We ran a mean-field microkinetic model on rev-vdW-DF2 (worse than guessing on published processes) on thermal ALD of Ni on Ni(111) from Ni(tmeda)Cl2, then CH3CH2I, then H2 (doses: 10 Pa for 2 s then 100 Pa for 10 s then 100 Pa for 10 s, with 5 s purges, tmeda: tetramethylethylenediamine) (remark: this model missed its lab check; the model has no sink for the precursor's carbon, so any that stays limits growth; self-limited growth) and found that its net growth per cycle (GPC) of Ni at 200 °C is 0.95 atoms/nm², its net growth per cycle (GPC) of Ni at 300 °C is 3.0 atoms/nm² and its net growth per cycle (GPC) of Ni at 400 °C is 3.5 atoms/nm².